With r2SCAN+rVV10, we obtain for AgGaSnS4 (I-4) a mean Bader charge (Ag) of 0.43 e, a mean Bader charge (Ga) of 1.31 e, a mean Bader charge (Sn) of 1.59 e and a mean Bader charge (S) of -0.83 e. Calculations on Mg2Pt2Ge (C2/c) with r²SCAN yield a mean Bader charge (Mg) of 1.62 e, a mean Bader charge (Pt) of -1.62 e and a mean Bader charge (Ge) of -0.01 e. Calculations on ordered Mg0.25Zn0.75Se (I-42m) with r²SCAN yield a mean Bader charge (Mg) of 1.64 e, a mean Bader charge (Zn) of 0.84 e and a mean Bader charge (Se) of -1.04 e. Calculations on Rb2AgFeF6 (Fm-3m) with r2SCAN+U yield a mean Bader charge (Rb) of 0.91 e, a mean Bader charge (Ag) of 0.81 e, a mean Bader charge (Fe) of 2.11 e and a mean Bader charge (F) of -0.79 e. With r²SCAN, we obtain for La2Ru3Ir (R-3m) a mean Bader charge (La) of 1.35 e, a mean Bader charge (Ru) of -0.53 e and a mean Bader charge (Ir) of -1.12 e. With r²SCAN, we obtain for SrNi6Zn6 (Immm) a mean Bader charge (Sr) of 1.29 e, a mean Bader charge (Ni) of -0.34 e and a mean Bader charge (Zn) of 0.12 e. Calculations on C11H11BrN2O2 (P21) with r2SCAN+rVV10 yield a mean Bader charge (C) of 0.10 e, a mean Bader charge (H) of 0.11 e, a mean Bader charge (O) of -0.52 e, a mean Bader charge (N) of -0.51 e and a mean Bader charge (Br) of -0.22 e. Calculations on PdAuZn2 (P4/mmm) with r²SCAN yield a mean Bader charge (Pd) of -0.48 e, a mean Bader charge (Au) of -0.62 e and a mean Bader charge (Zn) of 0.55 e. With r²SCAN, we obtain for Eu3In2O7 (Cmc21) a mean Bader charge (Eu) of 1.93 e, a mean Bader charge (In) of 1.92 e and a mean Bader charge (O) of -1.38 e. Calculations on Ta2Cr2CoNi (Amm2) with r²SCAN yield a mean Bader charge (Ta) of 0.82 e, a mean Bader charge (Cr) of -0.03 e, a mean Bader charge (Co) of -0.67 e and a mean Bader charge (Ni) of -0.91 e. With r²SCAN, we obtain for Ca4Si3O9(OH)2 (Ama2) a mean Bader charge (Ca) of 1.63 e, a mean Bader charge (H) of 0.59 e, a mean Bader charge (Si) of 3.31 e and a mean Bader charge (O) of -1.60 e. Calculations on MgPdAu6 (Fmmm) with r²SCAN yield a mean Bader charge (Mg) of 1.65 e, a mean Bader charge (Pd) of -0.13 e and a mean Bader charge (Au) of -0.25 e. Calculations on Ca6CuZn5 (Cmmm) with r²SCAN yield a mean Bader charge (Ca) of 1.29 e, a mean Bader charge (Cu) of -1.37 e and a mean Bader charge (Zn) of -1.27 e. With r2SCAN+rVV10, we obtain for C15H10ClNO4S (P-1) a mean Bader charge (C) of 0.12 e, a mean Bader charge (H) of 0.19 e, a mean Bader charge (O) of -1.28 e, a mean Bader charge (N) of -1.52 e, a mean Bader charge (S) of 3.22 e and a mean Bader charge (Cl) of -0.24 e. Calculations on CuAl2(SeO3)4 (P21/c) with r2SCAN+U+rVV10 yield a mean Bader charge (Cu) of 1.29 e, a mean Bader charge (Al) of 2.60 e, a mean Bader charge (Se) of 2.11 e and a mean Bader charge (O) of -1.25 e. With r2SCAN+rVV10, we obtain for NaBiHgCl6 (P-31c) a mean Bader charge (Na) of 0.89 e, a mean Bader charge (Bi) of 1.77 e, a mean Bader charge (Hg) of 0.97 e and a mean Bader charge (Cl) of -0.61 e.